Computed values

compound  space group  system  theory  remark  result
YAgRb₂F₆  No. 225  lattice parameters set to Rb₂KYF₆ values  DFT (PBEsol)  -  median energy of optical excitations 12.50 eV
layered perovskite strontium pyroniobate  No. 36  (001)-plane biaxial strain: -3%  r2SCAN meta-GGA  doubtful  directionally averaged hole effective mass (harmonic mean) 3.018 m_0